Computed values

- TiN(331) slab in Fm-3m, unreconstructed vicinal of Ti-terminated (111), edge termination second lowest in energy in PBEsol at midpoint chemical potentials, minimum coordination 2 (on Ti), Δn_N = −0.33 per period relative to crystal and terraces: DFT (PBEsol) (remark: not checked against measurements) surface formation energy (chemical potentials midway between the pure elements' limits) 4.31 J/m2
- gaseous Hf(OMe)2, name: dimethoxohafnium: G0W0@ωB97X-D3(BJ)//ωB97X-D3(BJ) (remark: not checked against measurements) binding energy of the occupied level numbered 7 from the HOMO, degenerate sets counted once 22.1 eV, binding energy of the occupied level numbered 8 from the HOMO, degenerate sets counted once 30.2 eV
- dissociation of adsorbed CH2CH into adsorbed C2H2 and adsorbed H on the Si-terminated (021) surface of ZrSi2 (c < a < b setting): rev-vdW-DF2 r(C···H) of the scissile bond in the transition structure 1.58 Å, magnitude of the TS imaginary frequency with the slab atoms held fixed 872 1/cm, q_ads(TS), net Bader charge -1.59 e, ZPE difference between transition state and initial state -0.18 eV
- wurtzite ZnO in P63mc, Mo on Zn's site, charge +2, spin 1, about C3v symmetry, nucleus: Mo with 5 O at 1.91 to 2.19 Å, part of the defect and with the most spin: DD-PBE0 on HSE06 geometries atomic spin population (Voronoi partitioning) 1.618 electrons
- diamond cubic Si in Fd-3m, Au on Si's site next to Te on Si's site, charge 0, spin 1/2, about Cs symmetry, nucleus: Au with 3 Si at 2.35 to 2.38 Å and 1 Te at 2.75 Å, part of the defect and with the most spin: PBEsol on HSE06 geometries atomic spin population (Voronoi partitioning) 0.161 electrons
- monoclinic (P21/c) HfO2 with Sr on 3.12% of the cation sites, compensating vacancies on 1.56% of the O sites and uncompensated vacancies on 3.12% of the O sites, stress-free, one quasi-random Hf31SrO61 cell: DFT (PBEsol) (remark: not checked against measurements) theoretical band gap (counting any defect levels) 0.85 eV
- clean hexagonal La2O3(0001) slab, ordered monolayer of the phosphonic acid C6H7O3P (R-PO(OH)2 → RPO3H* + H*, R = phenyl, H* on a surface anion): BEEF-vdW on rev-vdW-DF2 geometries (remark: this kind of calculation missed its lab check; at one density or more, protons moved, so the layer isn't quite the equation's product; at one density or more, includes a rearrangement of the surface) grafting density σ with minimum energy per molecule (σ = 2.99, 3.74 or 4.99) 2.99 molecules/nm²
- wurtzite BeO, Ga at the Be position, defect charge of -1: r2SCAN + T-matrix (remark: not checked against measurements; the defect's scattering is probably a little low; a charged defect's resonance can depend on the cell's size) lowest resonance frequency in phonon scattering from the phase shifts, including broad resonances 3.2 THz
- Al3YN4 in Cm, Pb at the Al position, ordered-alloy cell, site 2a, N coordination number 4, mean interatomic distance to these N atoms 1.96 Å: DD-RSH-CAM nearest-neighbor Pb-N distance (charge state -2) 2.37 Å, displacement of Pb from the lattice site in charge state -2 0.29 Å, nearest-neighbor Pb-N distance (charge state -3) 2.42 Å, displacement of Pb from the lattice site in charge state -3 0.47 Å
- gas-phase dissociation V(NtBu)Cl3⁺ → VCl3 + NtBu⁺ (rearranged): ωB97M-V//ωB97X-D3(BJ) (remark: not checked against measurements; the double hybrid and the other functionals disagree; the ion is at best metastable) dissociation energy at 0 K -0.26 eV
- monoclinic ZrO2 in P21/c, La on Zr's site next to Ti on Zr's site, charge -2, spin 1/2, about C1 symmetry, nucleus: Zr with 7 O at 2.06 to 2.23 Å, 3.27 Å from the atom with the most spin: DD-PBE0 on HSE06 geometries (remark: hardly checked against measurements for such a metal; the isotropic part lacks core polarization) ⁹¹Zr anisotropic hyperfine coupling constant b (A∥ = a + 2b) -0.33 MHz
- zinc-blende GaP, Au at the Ga position, charge +1, spin 3/2, about Td symmetry, nucleus: Ga with 4 P at 2.36 Å, 9.44 Å from the atom with the most spin, mean of 4 alike: HSE06 hybrid DFT (remark: the ground state is unsure; the isotropic part lacks core polarization) ⁶⁹Ga principal hyperfine coupling constant (smallest in magnitude) -1.11 MHz, middle principal value of A(⁶⁹Ga) by magnitude -1.18 MHz, ⁶⁹Ga A-tensor eigenvalue of largest magnitude -1.18 MHz